DFT results

the reaction O2* → 2 O* on Ru(0001) precovered with 1.3 chd per nm² (1.59 nm² cell, chd: 1,3-cyclohexadiene) was studied in optB88-vdW//rev-vdW-DF2 (remark: not checked against measurements; an adsorbed state may be short-lived; the search may have missed a lower arrangement of the layer), where its reaction energy (each species adsorbed separately) equals -3.72 eV.
H2 adsorbed on amorphous Si3N4 with 4.3 NH2 and 4.3 NH per nm², carrying the product of N-H* + Ru(EtCp)(dmpd) → N-Ru(EtCp)* + Hdmpd (1.16 nm² cell, gas at 10 Pa) was studied in transition-state theory on ωB97M-V//r²SCAN+rVV10 (remark: not checked against measurements; includes a rearrangement of the surface; one patch of a glass that a learned potential made; the precursor's own reaction is doubtful; the reference surface relaxed to a lower form; the slab has a lower form), where its log10 of the equilibrium fractional coverage by the intact molecule, ignoring reactions (250 °C) equals -8.5.
tetragonal (P42/nmc) HfO2:Gd with Gd at a cation-site fraction of 6.25% and compensating V_O at an O-site fraction of 1.56% (lattice-matched to the polar phase's (001) plane under -2% biaxial strain, own minimum-energy orientation, cation disorder from a single Hf30Gd2O63 SQS) was studied in DFT-r2SCAN (remark: not checked against measurements), where its mean optical permittivity equals 4.72.
Vacancy-mediated migration of sodium in cubic cobalt disilicide [Fm-3m, no. 225] (on the Si sublattice, in a pair with one Si vacancy) was studied in DFT-r2SCAN, where its Bader charge of Na (in the lowest state) equals 0.82 e, its magnetic moment of Na (in the lowest state) equals 0.0 μB, its relaxation volume (in the lowest state) equals -0.3 Å³, its shortest Na-Si distance (in the lowest state) equals 3.02 Å and its shortest Na-Co distance (in the lowest state) equals 3.19 Å.
Within DFT-r2SCAN, an O atom (bonded to 2 In and 2 Zn; 3.21 Å from the defect) at interstitial H (charge +1; as a hydroxyl; nearest metals Zn at 2.6 Å, In at 2.7 Å, In at 2.7 Å, In at 2.9 Å and Zn at 2.9 Å) in amorphous In-Ga-Zn oxide (In:Ga:Zn = 5:1:6) (remark: not checked against measurements; a learned potential made the glass; without the cell's charged background, about 0.2 eV higher per unit of positive charge; with the core hole its sign may differ) is found to have an initial-state O 1s binding-energy shift (relative to its element's mean in the defect-free film) of 0.35 eV and an initial-state O 1s binding-energy shift (relative to the same atom without the defect) of 0.29 eV.
the gas-phase ion-pair formation e⁻ + SiMe3Cl → SiMe2Cl⁺ + CH3⁻ + e⁻ was studied in B2GP-PLYP-D3(BJ)//ωB97X-D3(BJ) (remark: not checked against measurements), where its thermochemical threshold energy at 0 K equals 10.59 eV.
Within HSE06 on r²SCAN geometries, a Ga atom (bonded to 4 O at 1.87 to 1.91 Å) in amorphous Ga2O3 (defect-free, quenched sample 4) (remark: such values missed their lab check; a learned potential made the glass) is found to have a quadrupole coupling C_Q of ⁷¹Ga of -18.3 MHz.
the reaction MoH2Cp2* → MoHCp2* + H* on Mo(321) was studied in harmonic transition-state theory on rev-vdW-DF2 (remark: this method missed its lab check on barriers; the barrier may be too low, as DFT didn't follow the whole path; it probably has a faster way to split), where its log10 of the forward rate constant in s⁻¹ (200 °C) equals 12.9, its log10 of the forward rate constant in s⁻¹ (300 °C) equals 12.9, its log10 of the forward rate constant in s⁻¹ (400 °C) equals 12.9, its log10 of the backward rate constant in s⁻¹ (300 °C, per site at unit coverages) equals 2.7 and its log10 of the reaction probability per collision from the gas (300 °C) equals 0.0.
Within DFT (LDA), bilayer MoSe2 (0° twist, sliding from AbA BcB to AbA CaC) (in-plane lattice strained +4% along both axes, site letters run upward, cations lowercase and anions uppercase) (remark: not checked against measurements) is found to have a lattice constant (fixed at the lone layer's with this strain) of 3.374 Å, a change in the electrostatic potential step (vacuum above minus below) of 176.8 mV, a switchable 2D polarization (half the magnitude of the change in the vertical dipole per area) of 0.783 pC/m, a sliding barrier of 24.92 meV per unit cell, a sliding barrier per area of 2.528 meV/Å² and a peak interlayer shear stress of 664 MPa.
the isolated neutral O–Ta diatomic system (pair energy minus the sum of the isolated-atom energies, lowest state found) was studied in scalar-relativistic LDA (remark: not checked against measurements; lacks spin-orbit coupling, which matters here), where its interaction energy (0.8 Å apart) equals 139.9 eV, its interaction energy (0.9 Å apart) equals 76.66 eV, its interaction energy (1 Å apart) equals 40.80 eV, its interaction energy (1.1 Å apart) equals 19.58 eV, its interaction energy (1.2 Å apart) equals 6.350 eV and its interaction energy (1.3 Å apart) equals -1.684 eV.
Within DFT-r2SCAN, a Si dangling bond (backed by three N) with added H near the interface of SiO2 on Si3N4 (a-Si3N4 side of interface 1, d = 2.0 Å) (remark: one site in one model; a lower structure may be missing; not checked against measurements) is found to have a passivation reaction energy (negative if exothermic) exchanging atoms with H2 molecules (Fermi level at mid-gap of amorphous Si3N4) of -1.78 eV.
Within r²SCAN+rVV10, the reaction Si-CH3 + NH3 → Si-NH2 + CH4 of one molecule with one Si-CH3 bond in organosilicate glass (SiCOH) with two methyl groups to three Si (modelled as Si27C18O45H54) (at one 1.84 Å bond picked as typical, with the attacked Si bonded to 3 O and 1 C, and the leaving C to 3 H and 1 Si at angles of 109°, 111° and 113° to the bond, with the molecule beside it, before it reacts) (remark: the glass is a bond-switching model) is found to have a Bader charge of the attacked Si of 3.15 e, a Bader charge of the leaving C of -0.78 e, a Bader charge of the molecule's N of -1.20 e and a Bader charge of the transferred H of 0.42 e.
Within rev-vdW-DF2//r²SCAN+rVV10, the reaction [C4H9S]* + Hf(OiPr)4 → OiPr* + [C4H9S]Hf(OiPr)3 (Hf(OiPr)4 = tetraisopropoxohafnium) at a full inhibitor layer of butanethiol (bound by BuSH → C4H9S* + ½ H2; 6.1 per nm²), less one molecule per cell, on clean Cu(111) surface (1.48 nm² supercell) (remark: not checked against measurements; a surface atom is drawn up, over an unknown barrier; the separated products may be too high) is found to have a reaction energy (from the separated reactants to the separated products) of 2.08 eV.
an In atom dissolved interstitially in amorphous Ti37Al27C36 (seeded in the largest open-volume sites and relaxed, site-averaged) was studied in PBEsol on r²SCAN geometries (remark: the same calculation in r2SCAN missed its lab check; a learned potential made the glass; other atoms move most in some hops; single hops understate the barrier to diffusion), where its barrier of the easiest single hop equals 1.26 eV and its solution energy at the easiest hop's saddle (against bulk In) equals 2.24 eV.
An In atom (neighbours O at 2.08, 2.16, 2.21, 2.21, 2.23 and 2.27 Å; nearest metal In at 3.23 Å) in In2O3 in the amorphous phase (no defects, quench #2) was studied in LAK ΔSCF on r²SCAN geometries (remark: not checked against measurements; a learned potential made the glass), where its core-level In 3d binding-energy shift (relative to its element's mean in the defect-free film) equals -0.07 eV.
The (F_i + Pt_Si) complex in silicon (charge state +1, Cs symmetry, close to C3v) was studied in RPBE at r²SCAN's lattice (remark: further local modes may be missing), where its bond length F-Si (at the defect, 64-site cell, one k-point) equals 1.645 Å.